Simulation summary

crystal; case; method; remark; interstitial segregation energy from bulk CoSi at the lowest-energy segregation site (negative if exothermic) [eV]
interstitial N at the coincidence interface of B20 CoSi(001) with TiN(001); one solute atom per 0.77 nm², matched at 4:9 surface cells, rotated by 0°, TiN strained by -2.4% and -2.4%; r²SCAN; "not checked against measurements; an idealized interface, with no sites tried inside the TiN; the host has moments that may be an artifact; the interface was relaxed in a higher electronic state"; -3.18